Computed values

## rhombohedral HgCd₄S₅ [#160]
LDA results
remark: doubtful: the gap is so narrow that the bands may be inverted
harmonic mean of the directional hole effective masses: 0.121 m₀

## rhombohedral AlScYLaO₆ [#146]
vdW-DF-C09 results
harmonic mean of the directional hole effective masses: 0.996 m₀

## triclinic Zn₄Si₃GeN₈ [#1]
LDA results
remark: doubtful
harmonic mean of the directional hole effective masses: 1.536 m₀

## orthorhombic AlInSc₂YN₅ [#44]
LDA results
harmonic mean of the directional hole effective masses: 0.420 m₀